Zr₃WMn₈ (space group #1) was studied in r²SCAN, where its mean Bader atomic volume of zirconium equals 15.3 Å3, its mean Bader atomic volume of tungsten equals 21.9 Å3 and its mean Bader atomic volume of manganese equals 15.2 Å3.
Within r²SCAN, AcMg₂VN₄ (space group #31) is found to have a mean Bader atomic volume of magnesium of 5.5 Å3, a mean Bader atomic volume of actinium of 23.6 Å3, a mean Bader atomic volume of vanadium of 7.9 Å3 and a mean Bader atomic volume of nitrogen of 18.3 Å3.
Within r²SCAN, FeGeOS (space group Pca21) is found to have a mean Bader atomic volume of iron of 12.1 Å3, a mean Bader atomic volume of germanium of 18.8 Å3, a mean Bader atomic volume of oxygen of 13.9 Å3 and a mean Bader atomic volume of sulfur of 24.5 Å3.
GdLuO₃ (space group #62) was studied in r²SCAN, where its mean Bader atomic volume of gadolinium equals 14.9 Å3, its mean Bader atomic volume of lutetium equals 11.5 Å3 and its mean Bader atomic volume of oxygen equals 14.1 Å3.
Tl4Zn3F10 (space group I4/mmm) was studied in r²SCAN, where its mean Bader atomic volume of thallium equals 25.9 Å3, its mean Bader atomic volume of zinc equals 8.5 Å3 and its mean Bader atomic volume of fluorine equals 12.9 Å3.
NaCaBe₂(BO₃)₂F (space group #9) was studied in r²SCAN, where its mean Bader atomic volume of sodium equals 8.7 Å3, its mean Bader atomic volume of calcium equals 11.5 Å3, its mean Bader atomic volume of beryllium equals 1.3 Å3, its mean Bader atomic volume of boron equals 1.6 Å3, its mean Bader atomic volume of oxygen equals 15.2 Å3 and its mean Bader atomic volume of fluorine equals 13.6 Å3.
Within r²SCAN+rVV10, C11H17NO9Zn (space group P1) is found to have a mean Bader atomic volume of nitrogen of 13.2 Å3, a mean Bader atomic volume of hydrogen of 3.9 Å3, a mean Bader atomic volume of zinc of 9.4 Å3, a mean Bader atomic volume of carbon of 8.8 Å3 and a mean Bader atomic volume of oxygen of 17.2 Å3.
PS2F (space group Pnna) was studied in r²SCAN+rVV10, where its mean Bader atomic volume of phosphorus equals 8.3 Å3, its mean Bader atomic volume of sulfur equals 28.5 Å3 and its mean Bader atomic volume of fluorine equals 15.7 Å3.
Ca6PdSb2 (space group P-62m) was studied in r²SCAN+rVV10, where its mean Bader atomic volume of calcium equals 16.8 Å3, its mean Bader atomic volume of palladium equals 57.8 Å3 and its mean Bader atomic volume of antimony equals 54.2 Å3.
SrCuBiAs (space group #129) was studied in r²SCAN+rVV10, where its mean Bader atomic volume of strontium equals 19.7 Å3, its mean Bader atomic volume of copper equals 14.3 Å3, its mean Bader atomic volume of bismuth equals 36.6 Å3 and its mean Bader atomic volume of arsenic equals 28.9 Å3.
BaNiIn₂ (space group #63) was studied in r²SCAN, where its mean Bader atomic volume of barium equals 28.7 Å3, its mean Bader atomic volume of nickel equals 19.0 Å3 and its mean Bader atomic volume of indium equals 28.0 Å3.
InV₂O₅ (space group #63) was studied in r²SCAN+U, where its mean Bader atomic volume of indium equals 12.7 Å3, its mean Bader atomic volume of vanadium equals 7.7 Å3 and its mean Bader atomic volume of oxygen equals 13.7 Å3.
Within r²SCAN, Ag₆VF₁₂ (space group #148) is found to have a mean Bader atomic volume of silver of 18.8 Å3, a mean Bader atomic volume of vanadium of 6.2 Å3 and a mean Bader atomic volume of fluorine of 13.7 Å3.
Within r²SCAN+rVV10, PtCr2Te6 (space group P-31m) is found to have a mean Bader atomic volume of platinum of 20.6 Å3, a mean Bader atomic volume of chromium of 12.1 Å3 and a mean Bader atomic volume of tellurium of 31.6 Å3.
Within r²SCAN+rVV10, ZnGaAlTe₂Se₂ (space group #1) is found to have a mean Bader atomic volume of zinc of 15.8 Å3, a mean Bader atomic volume of gallium of 16.2 Å3, a mean Bader atomic volume of aluminum of 7.3 Å3, a mean Bader atomic volume of tellurium of 40.6 Å3 and a mean Bader atomic volume of selenium of 34.2 Å3.
K₂AgRhF₆ (space group #225) was studied in r²SCAN, where its mean Bader atomic volume of potassium equals 20.6 Å3, its mean Bader atomic volume of silver equals 17.1 Å3, its mean Bader atomic volume of rhodium equals 11.9 Å3 and its mean Bader atomic volume of fluorine equals 14.8 Å3.
CeCdAsO (space group #129) was studied in r²SCAN, where its mean Bader atomic volume of cerium equals 19.6 Å3, its mean Bader atomic volume of cadmium equals 19.3 Å3, its mean Bader atomic volume of arsenic equals 29.0 Å3 and its mean Bader atomic volume of oxygen equals 13.4 Å3.
Within r²SCAN, ScRh₃In₂ (space group #164) is found to have a mean Bader atomic volume of scandium of 9.9 Å3, a mean Bader atomic volume of rhodium of 19.2 Å3 and a mean Bader atomic volume of indium of 15.5 Å3.
Within r²SCAN, Gd4MgRh (space group F-43m) is found to have a mean Bader atomic volume of gadolinium of 26.5 Å3, a mean Bader atomic volume of magnesium of 27.9 Å3 and a mean Bader atomic volume of rhodium of 32.0 Å3.
Within r²SCAN, Ru₂GeSb (space group #26) is found to have a mean Bader atomic volume of ruthenium of 17.0 Å3, a mean Bader atomic volume of germanium of 14.6 Å3 and a mean Bader atomic volume of antimony of 17.9 Å3.
Within r²SCAN, EuAlF₅ (space group #71) is found to have a mean Bader atomic volume of europium of 19.5 Å3, a mean Bader atomic volume of aluminum of 3.1 Å3 and a mean Bader atomic volume of fluorine of 16.2 Å3.
Within r²SCAN, Ba₃Ta₆Si₄O₂₆ (space group #189) is found to have a mean Bader atomic volume of barium of 23.0 Å3, a mean Bader atomic volume of tantalum of 9.0 Å3, a mean Bader atomic volume of silicon of 2.8 Å3 and a mean Bader atomic volume of oxygen of 15.3 Å3.
V₅Ni₇ (space group #12) was studied in r²SCAN, where its mean Bader atomic volume of vanadium equals 9.9 Å3 and its mean Bader atomic volume of nickel equals 12.5 Å3.
Ni₂RhGa₃ (space group #123) was studied in r²SCAN, where its mean Bader atomic volume of nickel equals 12.1 Å3, its mean Bader atomic volume of rhodium equals 16.1 Å3 and its mean Bader atomic volume of gallium equals 11.5 Å3.
Within r²SCAN, Ce₆TiSi₂S₁₄ (space group #143) is found to have a mean Bader atomic volume of cerium of 20.1 Å3, a mean Bader atomic volume of titanium of 10.5 Å3, a mean Bader atomic volume of silicon of 5.4 Å3 and a mean Bader atomic volume of sulfur of 27.4 Å3.
Within r²SCAN, CoPSe (space group #29) is found to have a mean Bader atomic volume of cobalt of 10.3 Å3, a mean Bader atomic volume of phosphorus of 15.1 Å3 and a mean Bader atomic volume of selenium of 18.2 Å3.
Within r²SCAN+rVV10, Cs₂PdH₄ (space group #136) is found to have a mean Bader atomic volume of cesium of 39.7 Å3, a mean Bader atomic volume of palladium of 27.0 Å3 and a mean Bader atomic volume of hydrogen of 11.3 Å3.
Li₂BaNpF₈ (space group #5) was studied in r²SCAN+U, where its mean Bader atomic volume of lithium equals 3.2 Å3, its mean Bader atomic volume of barium equals 23.1 Å3, its mean Bader atomic volume of neptunium equals 15.3 Å3 and its mean Bader atomic volume of fluorine equals 15.4 Å3.
BiO2 (space group P42/mnm) was studied in r²SCAN, where its mean Bader atomic volume of bismuth equals 15.7 Å3 and its mean Bader atomic volume of oxygen equals 15.2 Å3.
NiIrB (space group #43) was studied in r²SCAN, where its mean Bader atomic volume of nickel equals 11.1 Å3, its mean Bader atomic volume of iridium equals 15.9 Å3 and its mean Bader atomic volume of boron equals 6.3 Å3.
Within r²SCAN, Sr3Au4Ga2 (space group C2/m) is found to have a mean Bader atomic volume of strontium of 19.2 Å3, a mean Bader atomic volume of gold of 31.2 Å3 and a mean Bader atomic volume of gallium of 19.7 Å3.
C₁₀H₈CdN₆Se₂ (space group #14) was studied in r²SCAN+rVV10, where its mean Bader atomic volume of cadmium equals 15.9 Å3, its mean Bader atomic volume of carbon equals 9.9 Å3, its mean Bader atomic volume of nitrogen equals 16.7 Å3, its mean Bader atomic volume of hydrogen equals 6.0 Å3 and its mean Bader atomic volume of selenium equals 35.2 Å3.